Calculated properties

Within DFT (LDA), a two-dimensional structure of HfSn3Te2S6 (remark: doubtful: it includes the strain energy of another functional's geometry) is found to have a ΔE_mix vs. isostructural 2D HfSn3S8 and 2D HfSn3Te8 of 9.278 meV atom⁻¹. Within DFT-PBEsol, a two-dimensional structure of HfSn3Te6S2 (remark: doubtful) is found to have a ΔE_mix vs. isostructural 2D HfSn3S8 and 2D HfSn3Te8 of -0.722 meV atom⁻¹.